Simulation summary

Task: estimate the LAK on r²SCAN geometries result for a Ga atom (bonded to 4 O; 3.50 Å from the defect) at interstitial H (charge -1; as a hydroxyl; nearest metals In at 2.5 Å, In at 2.5 Å, In at 2.8 Å, Zn at 2.8 Å and In at 3.0 Å) in amorphous InGaZnO4 (cooled at 270 K/ps) (remark: such values missed their lab check; a learned potential made the glass; metals trap two of the electrons, and in HSE06 such forms are almost never as stable as charge +1).
Answer: quadrupole coupling C_Q of ⁷¹Ga 27.6 MHz